Within rev-vdW-DF2, AgAuBr2Cl2 (space group P21/c) is found to have a volumetric mass density of 5.65 g cm⁻³.
SrHgSiS4 (space group Ama2) was studied in HSE06, where its calculated VBM–CBM gap equals 2.94 eV.
Within r2SCAN+rVV10, Rb2PaTaSe6 (space group R3m) (no spin) is found to have a calculated minimum direct band gap of 0.37 eV.
KOH·4H2O (space group Cm) was studied in optB86b-vdW, where its volumetric mass density equals 1.75 g cm⁻³.
CsK2Bi (space group Fm-3m) was studied in HSE06, where its calculated minimum direct band gap equals 0.93 eV.
Within r2SCAN+rVV10, Ba2InS3Cl (space group Amm2) is found to have a volume per atom of 29.5 Å3/atom.
LiClO4·H2O (space group P1) was studied in r2SCAN+rVV10, where its volume per atom equals 9.6 Å3/atom.
Na2Fe3F8 (space group R-3m) was studied in r2SCAN+U, where its calculated minimum direct band gap equals 2.63 eV.
W3Si4N9 (space group P-6m2) was studied in PBE, where its net magnetic moment μ equals 0.00 μB/atom.
Within r2SCAN+rVV10, RbRuF6 (space group R-3) is found to have a volumetric mass density of 4.19 g cm⁻³, an energy above the lowest-energy combination of other phases of -167 meV/atom and a cohesion energy of 4.02 eV/atom.
huntite-type YGa3(BO3)4 (space group R32) was studied in DD-r2SCANH with spin-orbit coupling, where its offset of the lowest direct gap above the band gap computed with DD-r²SCANH equals 0.28 eV.
(S2Cl3)2(SO4) (space group C2) was studied in PBE+D3, where its volumetric mass density equals 2.10 g cm⁻³.
PbBiVO5 (space group C2/m) was studied in r2SCAN, where its volume per atom equals 15.2 Å3/atom.
HfCr2B2 (space group I4/mmm) was studied in r2SCAN, where its net magnetic moment μ equals 0.00 μB/atom.
Within HSE06, Rb2TlAlF6 (space group Fm-3m) is found to have a calculated minimum direct band gap of 6.65 eV.
LaGaGe (space group P3m1) was studied in r2SCAN, where its volume per atom equals 23.7 Å3/atom.
Y3PdAl3Si2 (space group P-62m) was studied in r2SCAN, where its E_form equals -0.85 eV/atom.
Within r2SCAN, CeFe2C2 (space group Fddd) (remark: the magnetic order is undecided) is found to have a maximum atomic magnetic moment μ_max of 0.44 μB, a μ_0M_s of 0.11 T, a magnitude of the spin polarization at the Fermi level of 14 % and a magnetic energy difference ΔE = E_other − EFM (lowest-energy other order) of 0.0 meV per magnetic atom.
Ag3TeI (space group R3) was studied in r2SCAN, where its net magnetic moment μ equals 0.00 μB/atom.
CsNaCdTe2 (space group Cmme) was studied in HSEsol, where its calculated VBM–CBM gap equals 2.43 eV.
NbV2 (space group Fd-3m) was studied in r2SCAN, where its E_form equals -0.05 eV/atom.
Within HSE06 with spin-orbit coupling, Na2PtH4 (space group I4/mmm) is found to have a HSE06+SOC band gap indirectness (E_dir − Eg) of 0.01 eV.
Within r2SCAN+U, RbNiO2 (space group I-42d) is found to have a volumetric mass density of 4.56 g cm⁻³ and an energy above the lowest-energy combination of other phases of 55 meV/atom.
Sr2MnCuP2F (space group Pmmn) was studied in r2SCAN, where its maximum atomic magnetic moment μ_max equals 3.74 μB, its μ_0M_s equals 0.00 T, its magnitude of the spin polarization at the Fermi level equals 0.0 % and its magnetic energy difference ΔE = E_other − EFM (lowest-energy other order) equals -398 meV per magnetic atom.